Task: estimate the DFT-r2SCAN result for HfZr2N2 (Immm).
Answer: density of states within about 0.2 eV of the Fermi level 0.461 states/eV per atom, Drude plasma energy (mean over directions) 4.150 eV and resistivity times mean free path, ρλ (mean over directions) 14.54 10⁻¹⁶ Ω m²

Q: What does HSE03 give for VRu2Zn (P4/mmm) (-1.5% uniaxial strain along [110])?
A: The density of states within about 0.2 eV of the Fermi level is 0.516 states/eV per atom, the mean Fermi velocity is 4.395 10⁵ m/s, the energy relative to the unstrained cell is 2.943 meV/atom and the uniaxial stress, positive in tension is -4.737 GPa.